Simulation summary

compound  space group  functional  remark  result
Ag4 Au1  I4/m  LDA  -  volume 16.1 Å³ per atom
Fe3 Ni3 Pt4 Ru2  P2/m  PET-OMat-S (machine-learned potential)  not the ground state  lowest optical phonon at the zone centre (negative if imaginary) 79.41 cm⁻¹
MgHgSeTe  Pmm2  HSE06@PBE  -  calculated band gap 1.21 eV
Al4 Cu5 Pt1  P3m1  EAM (force field)  -  lowest optical phonon at the zone centre (negative if imaginary) 24.92 cm⁻¹